CaTeO3 (space group R-3) by DFT (r2SCAN) -> formation energy -2.10 eV per atom [experiment: CaTeO3 (phase not stated): formation enthalpy -1123 kJ/mol]
ScRuZn2 (space group I4/mmm) by DFT (r2SCAN) -> theoretical band gap 0.00 eV